* Cl6I6Pt3Rb2Ti (space group P-1, No. 2): DFT (r2SCAN) shear modulus 5 GPa, Young's modulus E 13 GPa
* Magnéli phase V$_3$O$_5$ (space group No. 13): r²SCAN+U shear modulus 94 GPa, Young's modulus E 246 GPa